V2MnO7 (R-3, no. 148) / r2SCAN+U / bulk modulus 39 GPa
RuLuLaBaSiO3 (P4/nmm, no. 129) / DFT-r2SCAN / bulk modulus 120 GPa
Ni16Nb6Ge3As4 (R-3m, no. 166) / DFT-r2SCAN / bulk modulus 217 GPa
CoFe4As4 (I4/m, no. 87) / DFT-r2SCAN / bulk modulus 78 GPa
Ga3SnTe4 (C2/m) / r2SCAN+rVV10 / bulk modulus 21 GPa
W3MoN6 (P63/mcm) / DFT-PBEsol / bulk modulus 274 GPa
Ge15P8Te4 (Pm-3n) / DFT-PBEsol / bulk modulus 79 GPa
CrNb4Si3 (I4/mcm, no. 140) / DFT-r2SCAN / bulk modulus 187 GPa
Mo3Sb (P4/nmm, no. 129) / DFT-r2SCAN / bulk modulus 99 GPa
CoBaS2 (P21/m, no. 11) / DFT-r2SCAN / bulk modulus 51 GPa
Y7In3O2 (Cmmm) / DFT-r2SCAN / bulk modulus 76 GPa
Hf2N (R-3m) / DFT-r2SCAN / bulk modulus 181 GPa
Ti3GeO8 (P-4m2) / r2SCAN+U / bulk modulus 200 GPa
CuTlO2 (R-3m, no. 166) / DFT-r2SCAN / bulk modulus 107 GPa
beta-Mg3As2 (P-3m1) / r2SCAN+rVV10 / bulk modulus 60 GPa
nickel nitrate (Ni(NO3)2) (P-1, no. 2) / r2SCAN+U+rVV10 / bulk modulus 29 GPa
Hg4MgS5 (I-4m2, no. 119) / r2SCAN+rVV10 / bulk modulus 61 GPa
Zn4GeTe5 (P3m1) / r2SCAN+rVV10 / bulk modulus 50 GPa
PtGaSi (F-43m) / DFT-r2SCAN / bulk modulus 149 GPa
W3Nb (Cmcm, no. 63) / DFT-r2SCAN / bulk modulus 281 GPa
HfCr2InCs2Se8 (C2/m, no. 12) / DFT-r2SCAN / bulk modulus 30 GPa
V4O9 (C2/m, no. 12) / r2SCAN+U+rVV10 / bulk modulus 69 GPa
Al2BeCo3 (P4/mmm, no. 123) / DFT-r2SCAN / bulk modulus 204 GPa
Ca2BeN2 (I4/mmm) / DFT-r2SCAN / bulk modulus 93 GPa